First-principles data

- Ta₇W₅ (Cmmm, orthorhombic), neutral Ta on the W site (next to 8 Ta), 24-atom simulation cell, W-rich chemical potentials: PET-OMat-S (machine-learned potential) ΔEf 0.40 eV
- MgAg3Ga3 (R-3), neutral Mg interstitial, 28-atom cell, from the pure elements: MACE-MPA-0 (machine-learned potential) ΔEf -0.76 eV
- Ba₂AgSbO₆ (I4/m, tetragonal), neutral O vacancy (5-fold site), 50-atom cell, μi = μi(pure element): r²SCAN ΔEf 1.39 eV
- Mg₄CdTe₅ (Cm, monoclinic), neutral Mg vacancy (site 3 of 4), 30-atom cell, μi = μi(pure element): SOGGA ΔEf 3.90 eV
- CdZn3S3Se (Cm), neutral S-on-Se antisite, 32-atom cell, from the pure elements: r²SCAN ΔEf -0.19 eV
- ZrPt₆Zn₅ (C2/m, monoclinic), neutral Zn vacancy (site 2 of 3), 36-atom cell, μi = μi(pure element): r2SCAN+SOC (remark: doubtful: it includes the strain energy of another functional's geometry) ΔEf 1.25 eV
- PdNi₃B₂ (Fmm2, orthorhombic), neutral Pd on the Ni site (site 2 of 2), 36-atom cell, μi = μi(pure element): PBEsol ΔEf 0.66 eV
- VSiC₂ (P3m1, trigonal), neutral interstitial vanadium, 48-atom cell, μi = μi(pure element): HSE06 (remark: doubtful: it includes the strain energy of another functional's geometry) ΔEf 0.59 eV